DFT results

Task: estimate the HSE06 (partly with r2SCAN force constants) + T-matrix and Boltzmann transport result for interstitial boron (Bᵢ) in 3C-SiC (charge state +3, free-carrier scattering neglected, defect concentration 1 × 10²⁰ cm⁻³, T = 300 K, RTA) (remark: the same calculation in r2SCAN missed its lab check on dopants that give free carriers; the defect's scattering is probably a little low; may not be converged in the phonon mesh).
Answer: frequency below which phonons carry 50% of the heat 4.1 THz and cutoff phonon mean free path for 50% accumulation of κ_lat 1000 nm

Q: What does PBEsol (partly with r2SCAN force constants) + T-matrix and Boltzmann transport give for substitutional sulfur (SC) in cubic C (Fd3̄m) (charge state +2, free-carrier scattering neglected, defect concentration 1 × 10²⁰ cm⁻³, T = 300 K, RTA) (remark: the same calculation in r2SCAN missed its lab check on dopants that give free carriers; from a small supercell, whose images affect the defect strongly)?
A: The frequency below which phonons carry 50% of the heat is 7.1 THz and the cutoff phonon mean free path for 50% accumulation of κ_lat is 1200 nm.